DFT results

r2SCAN predicts that a 2D form of cadmium mercury bromide CdHgBr4 (+1.6% in-plane uniaxial strain perpendicular to the shortest lattice vector) has an ionization energy of 7.46 eV.

PET-OMat-S+D3(BJ) (machine-learned potential) gives MoSeTe [R3m] (+1% biaxial strain in the (0001) plane) a volume of 22.2 Å³/atom.

PBE gives the hafnium zirconium tantalum oxide HfZrTaO6 [P3m1] a formation energy of -3.00 eV/atom.

PBE gives CoCu [P-6m2] a density of states within about 0.2 eV of the Fermi level of 1.005 states/eV per atom, a mean Fermi velocity of 3.217 10⁵ m/s, a spin polarisation near the Fermi level of -67.50 % and a largest spin moment on one atom of 1.755 μB.

HSE06@PBE gives Ge3Si3N8 [P-6] (-3% (0001) biaxial strain, out-of-plane dimension fixed) a calculated smallest direct gap of 5.210 eV.

r2SCAN gives AuAlO3 [C2/c] (on the lattice of AuGaO3) a calculated smallest direct gap of 2.058 eV.

PBEsol gives the lead zirconium ruthenium oxide Pb2ZrRuO6 [P4/mmm] (remark: doubtful) a largest spin moment on one atom of 0.758 μB.

HSEsol predicts that a sheet of NiIBr (+1% biaxial strain in its plane) has a calculated band gap of 2.31 eV.

LDA gives TiNi5 intermetallic [F-43m] a bulk modulus of 237 GPa.

WC gives a 2D form of NbSnS2Se2 a density of states within about 0.2 eV of the Fermi level of 0.410 states/eV per atom.

GFN1-xTB (tight binding) predicts that 4H-SiC [P63mc] has a longitudinal speed of sound in a polycrystal of 11.41 km/s, a transverse speed of sound in a polycrystal of 6.768 km/s and an elastic Debye temperature of 994.6 K. Measurements on it find a longitudinal speed of sound of 13.5 km/s (4H) and a Debye temperature of 1300 K (4H, 300 K). Measurements on SiC (phase not stated) find a transverse speed of sound of 7.3 km/s.

PBE predicts that HfZr intermetallic [P-6m2] has a volume of 23.0 Å³/atom.